Calculations on WBeB (P6̄m2, No. 187) with DFT (PBEsol) yield a formation energy of -0.31 eV/atom. With r2SCAN+rVV10, we obtain for MgZnO2 (F-43m) a formation energy of -2.26 eV/atom.